Compound  System  Theory  Remark  Result
bare W(110)  reaction Hf(NEtMe)4 → C12H31HfN4* + H* (by C-H scission; Hf(NEtMe)4 = tetrakis(ethylmethylamido)hafnium) at a full inhibitor layer of butanethiol (bound by BuSH → C4H9S* + ½ H2; 6.1 per nm²), 1.48 nm² cell  optB88-vdW//r2SCAN+rVV10  not checked against measurements; from a constrained structure, not a true saddle  ΔE‡ relative to the separated reactants 5.88 eV; activation energy E_a referenced to the adsorbed state 6.68 eV; ΔE_TS, inhibited minus uninhibited surface, each at its best site 8.60 eV
amorphous SiO2 with 4.1 OH per nm²  reaction [C2H3O2]* + CoCp(CO)2 → [C2H3O2]Co(C5H5)(CO)* + CO (CoCp(CO)2 = dicarbonyl(cyclopentadienyl)cobalt) at a full inhibitor layer of acetic acid (bound by AcOH + OH* → C2H3O2* + H2O; 3.4 per nm²), 1.45 nm² cell  optB88-vdW//r2SCAN+rVV10  not checked against measurements; an unconfirmed saddle; one patch of a glass that a learned potential made; the slab has a lower form  ΔE‡ relative to the separated reactants 1.09 eV; activation energy E_a referenced to the adsorbed state 1.91 eV
clean (100) facet of Cu  reaction Hf(NMe2)4 → C8H23HfN4* + H* (by C-H scission; Hf(NMe2)4 = tetrakis(dimethylamido)hafnium) at a full inhibitor layer of butanethiol (bound by BuSH → C4H9S* + ½ H2; 5.9 per nm²), 1.01 nm² cell  r2SCAN+rVV10  not checked against measurements; a surface atom is drawn up, over an unknown barrier; from a constrained structure, not a true saddle  ΔE‡ relative to the separated reactants 3.56 eV; activation energy E_a referenced to the adsorbed state 4.27 eV
clean (110) facet of Mo  reaction Al(iBu)3 → Al(iBu)2* + iBu* (Al(iBu)3 = triisobutylaluminium) at a full inhibitor layer of butanethiol (bound by BuSH → C4H9S* + ½ H2; 5.9 per nm²), less one molecule per cell,, 1.54 nm² cell  r2SCAN+rVV10  not checked against measurements; a surface atom is drawn up, over an unknown barrier; from a constrained structure, not a true saddle  ΔE‡ relative to the separated reactants 5.35 eV; activation energy E_a referenced to the adsorbed state 6.00 eV; ΔE_TS, inhibited minus uninhibited surface, each at its best site 8.27 eV
disordered RuO₂ on Ru(0001) with an OH density of 3.8 nm⁻² (ruthenium native-oxide model)  reaction Mo(NtBu)2(NMe2)2 → Mo(NtBu)2(NMe2)* + NMe2* (Mo(NtBu)2(NMe2)2 = bis(tert-butylimido)bis(dimethylamido)molybdenum), 1.57 nm² cell  rev-vdW-DF2//r2SCAN+rVV10  r2SCAN+rVV10 missed its lab check on barriers; its electronic state is in doubt; one patch of a glass that a learned potential made  ΔE‡ relative to the separated reactants -0.84 eV
Ru(0001)-(2×2)-O (0.25 ML, hcp sites)  reaction Ru(tmm)(CO)3 → Ru(tmm)(CO)2* + CO* (Ru(tmm)(CO)3 = tricarbonyl(trimethylenemethane)ruthenium) at a full inhibitor layer of (dimethylamino)trimethylsilane (bound by SiMe3(NMe2) → SiC3H9* + C2H6N*; 1.1 per nm²), less one molecule per cell,, 1.76 nm² cell  rev-vdW-DF2//r2SCAN+rVV10  not checked against measurements  ΔE‡ relative to the separated reactants -2.18 eV; activation energy E_a referenced to the adsorbed state 0.34 eV; ΔE_TS, inhibited minus uninhibited surface, each at its best site 0.19 eV; final-state energy with products adsorbed, relative to reactants at infinite separation -2.74 eV
OH-terminated a-WO₃ (4.1 OH/nm²) as a model for tungsten native oxide  reaction O-H* + MoCl5 → O-MoCl4* + HCl at a full inhibitor layer of acetic acid (bound by AcOH + OH* → C2H3O2* + H2O; 3.4 per nm²), less one molecule per cell,, 1.46 nm² cell  rev-vdW-DF2//r2SCAN+rVV10  not checked against measurements; an unconfirmed saddle; may be too low, as electrons probably enter the slab's coarsely sampled conduction band; one patch of a glass that a learned potential made  ΔE‡ relative to the separated reactants 0.44 eV; activation energy E_a referenced to the adsorbed state 1.39 eV; ΔE_TS, inhibited minus uninhibited surface, each at its best site 0.55 eV
a-HfO₂ (6.7 OH/nm²)  reaction O-H* + HfCpCl3 → O-Hf(C5H5)Cl2* + HCl (HfCpCl3 = trichloro(cyclopentadienyl)hafnium) at a full inhibitor layer of acetic acid (bound by AcOH + OH* → C2H3O2* + H2O; 6.7 per nm²), less one molecule per cell,, 1.19 nm² cell  r2SCAN+rVV10  not checked against measurements; a surface atom is drawn up, over an unknown barrier; from a constrained structure, not a true saddle; one patch of a glass that a learned potential made  ΔE‡ relative to the separated reactants 1.12 eV; activation energy E_a referenced to the adsorbed state 2.25 eV; ΔE_TS, inhibited minus uninhibited surface, each at its best site 2.32 eV